{"formula": "Al2Zn9Y3", "sg": "Immm", "xc": "r²SCAN", "remark": "metallic, and in good metals electrons carry most of the heat", "bulk over shear modulus": 1.60, "longitudinal sound speed [km/s]": 5.05, "transverse sound speed [km/s]": 2.95, "mean sound speed [km/s]": 3.27, "Debye temperature [K]": 374, "minimum lattice thermal conductivity [W/(m K)]": 0.90}
{"formula": "FeCsCl4", "sg": "Pnma", "xc": "r2SCAN+U+rVV10", "bulk over shear modulus": 3.36, "longitudinal sound speed [km/s]": 2.46, "transverse sound speed [km/s]": 1.14, "mean sound speed [km/s]": 1.28, "Debye temperature [K]": 121, "minimum lattice thermal conductivity [W/(m K)]": 0.26}
{"formula": "HfRhSi", "sg": "Pnma", "xc": "r²SCAN", "remark": "metallic, and in good metals electrons carry most of the heat", "bulk over shear modulus": 1.88, "longitudinal sound speed [km/s]": 5.63, "transverse sound speed [km/s]": 3.14, "mean sound speed [km/s]": 3.49, "Debye temperature [K]": 416, "minimum lattice thermal conductivity [W/(m K)]": 1.1}
{"formula": "Cs2HAsO4·2H2O", "sg": "P2_1/c", "xc": "r²SCAN", "bulk over shear modulus": 2.88, "longitudinal sound speed [km/s]": 3.24, "transverse sound speed [km/s]": 1.58, "mean sound speed [km/s]": 1.78, "Debye temperature [K]": 217, "minimum lattice thermal conductivity [W/(m K)]": 0.60}
{"formula": "GeSi3O8", "sg": "P3_221", "xc": "r²SCAN", "bulk over shear modulus": 1.05, "longitudinal sound speed [km/s]": 5.53, "transverse sound speed [km/s]": 3.58, "mean sound speed [km/s]": 3.93, "Debye temperature [K]": 500, "minimum lattice thermal conductivity [W/(m K)]": 1.3}
{"formula": "Ni5Ta", "sg": "Cmmm", "xc": "r²SCAN", "remark": "metallic, and in good metals electrons carry most of the heat", "bulk over shear modulus": 2.38, "longitudinal sound speed [km/s]": 5.65, "transverse sound speed [km/s]": 2.93, "mean sound speed [km/s]": 3.28, "Debye temperature [K]": 433, "minimum lattice thermal conductivity [W/(m K)]": 1.3}
{"formula": "AgNi3Si6", "sg": "R-3m", "xc": "r²SCAN", "remark": "metallic, and in good metals electrons carry most of the heat", "bulk over shear modulus": 2.13, "longitudinal sound speed [km/s]": 6.62, "transverse sound speed [km/s]": 3.56, "mean sound speed [km/s]": 3.97, "Debye temperature [K]": 493, "minimum lattice thermal conductivity [W/(m K)]": 1.3}
{"formula": "Mo2CaSrO8", "sg": "I-4m2", "xc": "r²SCAN", "bulk over shear modulus": 2.78, "longitudinal sound speed [km/s]": 5.22, "transverse sound speed [km/s]": 2.57, "mean sound speed [km/s]": 2.89, "Debye temperature [K]": 342, "minimum lattice thermal conductivity [W/(m K)]": 0.91}
{"formula": "Co2MnTi3", "sg": "P4/mmm", "xc": "r²SCAN", "remark": "metallic, and in good metals electrons carry most of the heat", "bulk over shear modulus": 1.97, "longitudinal sound speed [km/s]": 6.53, "transverse sound speed [km/s]": 3.59, "mean sound speed [km/s]": 4.01, "Debye temperature [K]": 505, "minimum lattice thermal conductivity [W/(m K)]": 1.4}
{"formula": "Pt5MgSi", "sg": "P4/mmm", "xc": "r²SCAN", "remark": "metallic, and in good metals electrons carry most of the heat", "bulk over shear modulus": 2.49, "longitudinal sound speed [km/s]": 4.52, "transverse sound speed [km/s]": 2.31, "mean sound speed [km/s]": 2.59, "Debye temperature [K]": 310, "minimum lattice thermal conductivity [W/(m K)]": 0.82}
{"formula": "HfIrPdIn", "sg": "F-43m", "xc": "r²SCAN", "remark": "metallic, and in good metals electrons carry most of the heat", "bulk over shear modulus": 4.88, "longitudinal sound speed [km/s]": 4.09, "transverse sound speed [km/s]": 1.64, "mean sound speed [km/s]": 1.86, "Debye temperature [K]": 214, "minimum lattice thermal conductivity [W/(m K)]": 0.61}
{"formula": "Ca3P4", "sg": "Fdd2", "xc": "r²SCAN", "bulk over shear modulus": 1.52, "longitudinal sound speed [km/s]": 6.22, "transverse sound speed [km/s]": 3.68, "mean sound speed [km/s]": 4.08, "Debye temperature [K]": 431, "minimum lattice thermal conductivity [W/(m K)]": 0.95}
{"formula": "K2CuVS4", "sg": "Fddd", "xc": "r2SCAN+rVV10", "bulk over shear modulus": 1.98, "longitudinal sound speed [km/s]": 4.00, "transverse sound speed [km/s]": 2.20, "mean sound speed [km/s]": 2.45, "Debye temperature [K]": 253, "minimum lattice thermal conductivity [W/(m K)]": 0.56}
{"formula": "VMn3Mg2S8", "sg": "C2/m", "xc": "r²SCAN", "bulk over shear modulus": 2.85, "longitudinal sound speed [km/s]": 5.79, "transverse sound speed [km/s]": 2.83, "mean sound speed [km/s]": 3.18, "Debye temperature [K]": 352, "minimum lattice thermal conductivity [W/(m K)]": 0.88}
{"formula": "Ti2CaSrO6", "sg": "Pmc2_1", "xc": "r²SCAN", "bulk over shear modulus": 1.72, "longitudinal sound speed [km/s]": 7.82, "transverse sound speed [km/s]": 4.48, "mean sound speed [km/s]": 4.97, "Debye temperature [K]": 654, "minimum lattice thermal conductivity [W/(m K)]": 1.8}
{"formula": "Al2IrCa", "sg": "Pnma", "xc": "r²SCAN", "remark": "metallic, and in good metals electrons carry most of the heat", "bulk over shear modulus": 2.11, "longitudinal sound speed [km/s]": 5.21, "transverse sound speed [km/s]": 2.81, "mean sound speed [km/s]": 3.13, "Debye temperature [K]": 350, "minimum lattice thermal conductivity [W/(m K)]": 0.85}